Calculated properties

Compound; Space group; System; Theory; Remark; Result
amorphous SiC:H with a hydrogen content of 42 at.% (simulation cell Si40C44H60); -; reaction Si-CH3 + NH3 → Si-NH2 + CH4 of one molecule with one Si-CH3 bond, at one 1.87 Å bond picked for a low transition state, with the attacked Si bonded to 1 H and 3 C, and the leaving C to 3 H and 1 Si at angles of 107°, 112° and 114° to the bond; r²SCAN+rVV10; the glass is a bond-switching model; "ΔE_ZPE (free gas + empty glass → pre-reactive complex) 0.07 eV; ZPE correction to the TS energy (relative to the gas-phase molecule and the empty glass) -0.04 eV; zero-point energy correction to the energy of reaction (from the gas-phase molecule and the empty glass, with the by-product released as free gas) 0.00 eV"
gaseous CS2; -; name: carbon disulfide; ωB97M-V//ωB97X-D3(BJ); -; "weight of S-centered 3p orbitals in the vertical-ionization hole orbital 99 %; root-mean-square radius of the orbital emptied on vertical ionisation 1.9 Å"
Ir(111)-(2×2)-O (θ = 1/4, fcc sites); -; "surface Ir atom (bonded to 9 Ir, and to F of the adsorbate; 1.2 Å below the adsorbate-free surface's top heavy atom) beside reacted CF (split into CO (with O from the slab, on Ir) and F (on Ir)), θ = 0.98 nm⁻²"; r²SCAN ΔSCF on r²SCAN+rVV10 geometries; "its lab check passed, but had no case like this; other products may be lower"; "Ir 4f7/2 core-electron binding energy (CEBE) from E_F on a scale anchored to one measured line 61.03 eV; Ir 4f7/2 CLS relative to the substrate component 0.22 eV; initial-state contribution to the Ir 4f7/2 core-level shift relative to the substrate peak 0.20 eV; relaxation contribution to the Ir 4f7/2 chemical shift with respect to the substrate peak 0.02 eV"
ZrAl; Cmcm, #63; single Zr self-diffusion hop by the vacancy mechanism, 4.27 Å hop along (0, 0, 1) in fractional coordinates; DFT-PBEsol; "not checked against measurements; may depend on the cell's size"; activation barrier for the jump 3.98 eV
amorphous Si3N4 film surface with NH2 and NH site densities of 4.3 and 4.3 nm⁻², respectively; -; "reaction [CH3O3S]* + Hf(NMe2)4 → NMe2* + [CH3O3S]Hf(NMe2)3 (Hf(NMe2)4 = tetrakis(dimethylamido)hafnium) at a full inhibitor layer of methanesulfonic acid (bound by MeSO3H + NH2* → CH3SO3* + NH3; 3.4 per nm²), 10 Pa gas pressure, 1.16 nm² cell"; transition-state theory on HSE06-D3(BJ)//r²SCAN+rVV10; "not checked against measurements; a higher saddle may lie on the way; an unconfirmed saddle; its edge-sharing tetrahedra may be unusually reactive; one patch of a glass that a learned potential made; the slab has a lower form; with estimated vibrations"; "log10 of the net rate per site in s⁻¹ at 150 °C, for this reaction in the absence of competing ones -43.0; log10 of the net rate per site in s⁻¹ at 250 °C, for this reaction in the absence of competing ones -36.0; log10 of the net rate per site in s⁻¹ at 350 °C, for this reaction in the absence of competing ones -31.3"
the gas-phase ion-pair formation e⁻ + Cu(acac)(CNMe) → Cu(acac)⁺ + CNMe⁻ (as loosely held pieces) + e⁻; -; CNMe: methyl isocyanide, acac: acetylacetonato; B2GP-PLYP-D3(BJ)//ωB97X-D3(BJ); "not checked against measurements; the double hybrid and the other functionals disagree"; thermochemical threshold at 0 K 10.51 eV
gaseous ScCp3; -; 10 Pa diluted in 100 Pa N2; unimolecular rate theory on ωB97M-V//PBE0-D3(BJ); this method missed its lab check on main-group rates; "log₁₀ k_uni,tot (s⁻¹), upper bound for one-step decomposition at T = 100 °C -19.3; log₁₀ k_uni,tot (s⁻¹), upper bound for one-step decomposition at T = 200 °C -10.7; log₁₀ k_uni,tot (s⁻¹), upper bound for one-step decomposition at T = 300 °C -5.1; log₁₀ k_uni,tot (s⁻¹), upper bound for one-step decomposition at T = 400 °C -1.2; temperature at which the upper bound on the total single-step unimolecular decomposition rate constant reaches 0.01 s⁻¹ 375 °C"
CF3 adsorbed on bare TiN(100); -; coverage 0.86 per nm², intact; r²SCAN+rVV10; -; "shortest C_ads–Ti_surf bond distance 2.27 Å; shortest F_ads–Ti_surf bond distance 2.24 Å; largest adsorption-induced change in C-F bond length 0.196 Å"
4H-SiC; P63mc; F on C's site next to interstitial O, 4H polytype, charge +1, on the C site with 4 Si at 1.89 Å, atom: F with 2 Si at 1.74 to 1.76 Å and 1 O at 2.07 Å, part of the defect; PBEsol ΔSCF on r²SCAN geometries; such values missed their lab check, which had only other elements; F 1s XPS chemical shift vs. F on the C site (q = +1) -0.04 eV
wet-etch step in which aqueous H3O⁺ hydrolyzes the Si-C bond of a Si(OH)F2-CH2SiH3 cluster representing SiC or SiCO; -; microsolvated by 3 extra waters, 1 mol/L etchant, associative route; ωB97M-V/SMD//B3LYP-D4; "this method missed its lab check; a structure keeps a stray imaginary mode; probably too high, as the hydronium must stay beside the bond"; electronic energy of the adduct intermediate relative to the separated reactants -16.5 kJ mol⁻¹
gas-phase dissociative ionization e⁻ + TiCpBr2 → TiCpBr + Br⁺ + 2 e⁻; -; -; r²SCAN-D4//ωB97X-D3(BJ); not checked against measurements; thermochemical threshold at 0 K 15.74 eV
SiCl2 adspecies on the Si termination of Mo5Si3(110); -; -; r²SCAN+rVV10//rev-vdW-DF2; the same calculation in rev-vdW-DF2 missed its lab check; "adsorption energy (negative values indicate binding) -2.89 eV; formation energy (gas-phase references: HCl, SiH4, H2) -2.80 eV"
clean ruthenium (0001) surface; -; "reaction [C2H2N3]H* + HfCp(NMe2)3 → [C2H2N3]Hf(C5H5)(NMe2)2* + HNMe2 (HfCp(NMe2)3 = (cyclopentadienyl)tris(dimethylamido)hafnium) at a full inhibitor layer of 1,2,4-triazole (bound by triazole → C2H3N3*; 3.8 per nm²), less one molecule per cell,, 10 Pa gas pressure, 1.57 nm² cell"; transition-state theory on optB88-vdW//r²SCAN+rVV10; "not checked against measurements; an unconfirmed saddle; the separated products may be too high; with estimated vibrations"; "log10 of the net rate per site in s⁻¹ at 150 °C, for this reaction in the absence of competing ones 1.7; log10 of the net rate per site in s⁻¹ at 250 °C, for this reaction in the absence of competing ones 0.1; log10 of the net rate per site in s⁻¹ at 350 °C, for this reaction in the absence of competing ones -1.0"
gaseous SiF(NMe2)2; -; name: bis(dimethylamido)fluorosilicon; binary-encounter-Bethe (BEB) theory on Hartree-Fock orbitals with an ωB97M-V threshold; not checked against measurements; "8 eV total electron ionisation (EI) cross-section 0.109 Å²; 10 eV total electron ionisation (EI) cross-section 0.409 Å²; 12 eV total electron ionisation (EI) cross-section 1.06 Å²; 15 eV total electron ionisation (EI) cross-section 2.26 Å²; 20 eV total electron ionisation (EI) cross-section 5.78 Å²; 30 eV total electron ionisation (EI) cross-section 11.7 Å²"
gaseous SeEtCl⁺; -; doublet, cation of: chloro(ethyl)selenium; ωB97X-D3(BJ); -; "r(Se-C) (center to ligand) 1.933 Å; Se-Cl internuclear distance 2.067 Å; angle C-Se-Cl 101 °"
reaction CuCl* → Cu* + Cl* on Al-terminated θ-CuAl2(001) precovered with 15.7 Al per nm²; -; slab area 1.46 × 10⁻¹⁴ cm² per cell; harmonic transition-state theory on optB88-vdW//rev-vdW-DF2; "the same calculation in rev-vdW-DF2 missed its lab check on clean surfaces' barriers; the surface itself rearranges; an adsorbed state may be short-lived; it may split as it lands"; "log10 k_f(200 °C) in s⁻¹ 11.7; log10 k_f(300 °C) in s⁻¹ 11.8; log10 k_f(400 °C) in s⁻¹ 11.9"
CuAu-ordered Ga0.5Al0.5As; P-4m2, #115; point defect Bi_Ga, alloy with ordered site occupancies; DFT-HSE06; -; "Bi–As nearest-neighbour bond length for charge +2 2.66 Å; distance of the Bi atom from the lattice site, charge +2 0.01 Å; Bi–As nearest-neighbour bond length for charge +1 2.72 Å; distance of the Bi atom from the lattice site, charge +1 0.02 Å; Bi–As nearest-neighbour bond length for charge 0 2.76 Å; distance of the Bi atom from the lattice site, charge 0 0.09 Å"
hydroxylated monoclinic ZrO2(-111), with 4.5 bridging OH per nm², after adsorbing 6.0 HF per nm²; -; 1.33 nm² cell; r²SCAN+rVV10; "a rebuilt layer, which a real surface needn't reach; from a provisional projection"; "mean ICOHP of the intact Zr–O back bonds before modification, for surface Zr bonded to 2 F of the added atoms -4.16 eV; post-modification mean ICOHP of surviving back bonds to O at surface Zr bonded to 2 added F -4.18 eV"
reaction 3 Mo(N(CH3)2)4(g) + 1/2 Si2Cl6(g) → Mo3Si(s) + 12 CH3NCH2(g) + 9/2 H2(g) + 3 HCl(g); -; -; ωB97M-V with measured sublimation enthalpies and rev-vdW-DF2's formation energy of the solid; this method missed its lab check; ΔH_rxn(298 K) 6.58 eV
gaseous TiOF; -; name: fluorooxotitanium; binary-encounter-Bethe (BEB) theory on Hartree-Fock orbitals with an ωB97M-V threshold; "not checked against measurements; its ionization threshold is unsure; Hartree-Fock's electronic state may differ from DFT's"; "maximum total electron ionization cross section σ_max 6.14 Å²; electron energy E_max at peak ionization cross section 98 eV"
pseudomorphic Al0.25Ga0.75N on GaN(0001); -; "Ga atom (bonded to 4 N at 1.89 to 2.32 Å and 1 H at 1.94 Å; bonded to the added H; 6.0 Å into the Al0.25Ga0.75N from the interface at the Ga face (0001) of GaN) at interstitial H (charge +1; 4.9 Å into the Al0.25Ga0.75N from the interface at the N face (000-1) of GaN) in a stack"; DFT-HSE06; "one small model of the interface; the alloy is an ordered stand-in"; q_Ga (IAO, ground state) 0.85 e
Σ97 (5 5 12)[1-10] symmetric tilt grain boundary in bcc Ta; -; -; DFT-r2SCAN; "not checked against measurements; may depend on the cell's size"; ideal work of separation 4.99 J/m²
non-crystalline In-Zn oxide of metal composition In:Zn = 5:1; -; "In atom (bonded to 6 O; 3.91 Å from the defect) (the lower in coupling of 2 such) at an O vacancy holding two H (charge 0; as two H on metals; the missing O was bonded to 4 In and 1 Zn; nearest metals Zn at 1.7 Å, In at 2.4 Å, In at 2.6 Å, In at 2.7 Å and In at 2.7 Å)"; DFT-r2SCAN; "such values missed their lab check, which had only other elements; a learned potential made the glass"; "quadrupole coupling constant C_Q of ¹¹⁵In -237 MHz; quadrupolar asymmetry parameter η_Q 0.52"
Ta(CH3)3Cl2* + AlCl2* → Ta(CH3)3Cl* + AlCl3* on Al3Ta(110) (Al termination); -; -; RPBE//rev-vdW-DF2; "this method puts whole depositions too far uphill; an adsorbed state has a lower form, perhaps behind a barrier"; reaction energy with each species adsorbed separately -1.43 eV
gas-phase reaction Hf(nPr)4 → HfH(nPr)3 + propene; -; -; PBE0-D3(BJ); "not checked against measurements; the saddle lies below the separated products"; "single-step barrier height in enthalpy at 298 K 114.4 kJ mol⁻¹; one-step entropy change on activation at 298 K and 1 bar -25 J/(mol K)"
non-crystalline In-Ga oxide of metal composition In:Ga = 1:5; -; "O atom (bonded to 1 In and 2 Ga; 2.53 Å from the defect) at an O vacancy holding one H (charge -1; as H on metal; the missing O was bonded to 1 In and 3 Ga; nearest metals Ga at 1.5 Å, Ga at 2.1 Å, Ga at 2.1 Å, In at 2.3 Å and In at 3.5 Å)"; HSE06 on r²SCAN geometries; "such values missed their lab check; a learned potential made the glass; metals trap two of the electrons, and in HSE06 such forms are almost never as stable as charge +1"; nuclear quadrupole coupling constant C_Q of ¹⁷O 4.78 MHz
adsorbate-free Mo(110); -; "C atom (in C6H5S; bonded to 2 C and S, and to Mo of the surface) of reacted PhSH (split into C6H5S (on Mo) and H (on Mo)), θ = 0.89 nm⁻²"; r²SCAN ΔSCF on r²SCAN+rVV10 geometries; "its lab check passed, but had no case like this; other products may be lower"; C 1s core-electron binding energy (CEBE) from E_F on a scale anchored to one measured line 284.50 eV
a shorted capacitor of polar (Pca21) Hf0.5Zr0.5O2 (001) between W(110) electrodes; -; 8 cation planes thick, ordered alloy, bcc W strained to fit the film, abrupt single-domain model, polarization counted from cubic fluorite, with Nb in place of all the outermost cations and 1/2 O added for each outermost cation at its top interface, at the bottom electrode; r²SCAN+rVV10; "this method missed its lab check; includes any change in the interface's bonding"; "Δφ_Bn on switching P from pointing toward the electrode to pointing away from it -0.37 eV; thick-film-scaled change in the interfacial barrier E_C − E_F on ferroelectric switching (P away from minus toward the electrode) -0.35 eV; effective interfacial screening length -0.028 Å"
tetragonal P42/nmc ZrO2 with Ti substituting 18.8% of the cations; -; unstressed, disorder represented by a single Zr26Ti6O64 quasirandom cell; DFT-PBEsol; "the same calculation in r2SCAN+rVV10 missed its lab check; the tetragonal cell is distorted, and is tetragonal only on average"; E − E_Pca2_1 0.3 meV per formula unit
I–Ir pair (neutral atoms, isolated); -; lowest-energy spin-unrestricted solution found; scalar-relativistic CCSD(T); unlike r2SCAN's; N↑ − N↓ at 1.2 Å separation 0.00
the reaction CH3NHCH* → CH3NHC* + H* on Cu(111); -; -; rev-vdW-DF2; -; "breaking C-H bond distance at the TS 1.58 Å; abs(ν_imag) at the TS, rigid slab 844 cm-1; net adsorbate charge at the transition state from Bader analysis -0.32 e; change in forward activation energy on including zero-point energy -0.17 eV"
one Re atom on a free-standing 1H-TaS2 sheet with an isolated Ta vacancy; -; -; RPBE on rev-vdW-DF2 geometries; the same calculation in r2SCAN+rVV10 missed its lab check; energy at the global minimum site vs. adatom on the pristine sheet -6.57 eV